DFT results

Task: estimate the HISS result for titanium trialuminide (space group Pm-3m, cubic) (pressure: 12 GPa).
Answer: electronic density of states near the Fermi level (within about 0.2 eV) 0.426 states/eV per atom and mean Fermi speed 6.312 10⁵ m/s

Q: What does PBEsol give for BaLaAu2Zn2 (space group P-3m1)?
A: The electronic density of states near the Fermi level (within about 0.2 eV) is 0.635 states/eV per atom, the modulus of rigidity (Hill average) is 17.57 GPa, the polycrystalline Young's modulus (Hill) is 47.79 GPa, the second-order elastic constant C11 is 97.11 GPa, the second-order elastic constant C12 is 61.95 GPa and the second-order elastic constant C13 is 41.06 GPa.

Q: What does LDA give for YAgAl (space group P-62m)?
A: The electronic density of states near the Fermi level (within about 0.2 eV) is 0.618 states/eV per atom.

Q: What does OFR2 give for CoFe2 (space group I4/mmm, tetragonal) (pressure: 12 GPa)?
A: The electronic density of states near the Fermi level (within about 0.2 eV) is 0.474 states/eV per atom, the mean Fermi speed is 4.780 10⁵ m/s, the spin polarisation of the electronic states near the Fermi level is -44.35 % and the largest atomic spin magnetic moment is 2.625 μB.

Q: What does LAK give for GaMgPt2 (space group P4/mmm, tetragonal)?
A: The electronic density of states near the Fermi level (within about 0.2 eV) is 0.268 states/eV per atom and the mean Fermi speed is 8.150 10⁵ m/s.

Task: estimate the LDA result for ScLaSe2 (space group P4/mmm, tetragonal).
Answer: electronic density of states near the Fermi level (within about 0.2 eV) 0.689 states/eV per atom and mean Fermi speed 5.466 10⁵ m/s

Task: estimate the SCAN+rVV10 result for AlIn2P2Sb (space group P3m1, trigonal).
Answer: electronic density of states near the Fermi level (within about 0.2 eV) 0.030 states/eV per atom

Q: What does OFR2 give for TaBa2O4 (space group I4/mmm, tetragonal) (pressure: 2 GPa)?
A: The electronic density of states near the Fermi level (within about 0.2 eV) is 0.304 states/eV per atom.

Task: estimate the HISS result for Ti3MoAl2 (space group P4/mmm).
Answer: electronic density of states near the Fermi level (within about 0.2 eV) 0.330 states/eV per atom

Task: estimate the vdW-DF-C09 result for MoIrRuNb (space group Pmmm, orthorhombic) (at the lattice parameters of NbRuIrCo).
Answer: electronic density of states near the Fermi level (within about 0.2 eV) 0.911 states/eV per atom and mean Fermi speed 5.986 10⁵ m/s

Task: estimate the LDA result for V2WTa2 (space group R-3m).
Answer: electronic density of states near the Fermi level (within about 0.2 eV) 1.310 states/eV per atom

Q: What does HISS give for Co3Si (space group P6_3/mmc, hexagonal) (-2.4% uniaxial strain parallel to [0001])?
A: The electronic density of states near the Fermi level (within about 0.2 eV) is 0.429 states/eV per atom, the elastic strain energy is 9.633 meV atom⁻¹ and the axial stress under uniaxial loading (tensile positive) is -13.05 GPa.

Task: estimate the r²SCAN result for TaMgGe (space group P4/nmm, tetragonal).
Answer: electronic density of states near the Fermi level (within about 0.2 eV) 0.363 states/eV per atom, free-carrier plasma energy averaged over all directions 3.930 eV, Drude ħω_p (ab-plane component) 4.713 eV, Drude plasma frequency for light polarized along c 1.389 eV, product of resistivity and electron mean free path, averaged over directions 20.05 10⁻¹⁶ Ω m² and (ρλ)_ab 14.37 10⁻¹⁶ Ω m²

Q: What does LDA give for Nb2PdS4Se2 (space group C2/m, monoclinic) (+1% uniaxial strain parallel to [010])?
A: The electronic density of states near the Fermi level (within about 0.2 eV) is 0.176 states/eV per atom.

Q: What does PBEsol give for PdFeOTe (space group P4/nmm) (-1.5% uniaxial strain along [110], other dimensions held)?
A: The electronic density of states near the Fermi level (within about 0.2 eV) is 0.788 states/eV per atom, the spin polarisation of the electronic states near the Fermi level is -38.88 %, the largest atomic spin magnetic moment is 2.675 μB, the elastic strain energy is 3.187 meV atom⁻¹ and the axial stress under uniaxial loading (tensile positive) is -4.675 GPa.

Q: What does HSE12s give for AgHf3 (space group P4/mmm, tetragonal)?
A: The electronic density of states near the Fermi level (within about 0.2 eV) is 0.608 states/eV per atom, the modulus of rigidity (Hill average) is 56.83 GPa, the polycrystalline Young's modulus (Hill) is 144.8 GPa, the second-order elastic constant C11 is 194.4 GPa, the second-order elastic constant C12 is 50.02 GPa and the second-order elastic constant C13 is 79.35 GPa.